{"formula": "hexagonal Sr7Ag3", "sg": "P63mc", "xc": "r2SCAN", "formation energy per atom [eV per atom]": -0.17}
{"formula": "wurtz-stannite Cu2CdSiSe4", "xc": "HSE06", "κ_lat (a axis, 300 K, HSE06 BTE) [W/mK]": 3.16, "BTE-calculated LTC along the b axis at room temperature using HSE06 [W/mK]": 2.30, "lattice thermal conductivity along the c axis at room temperature (BTE, HSE06) [W/mK]": 3.28, "MFP below which phonons contribute 50% of κ_lat at room temperature (HSE06, BTE) [nm]": 131.4, "orientation-averaged phonon thermal conductivity at room temperature excluding phonon-isotope scattering (BTE with the HSE06 hybrid functional) [W/mK]": 2.95, "four-phonon scattering fraction for heat-carrying phonons at room temperature (BTE, HSE06) [%]": 13.7}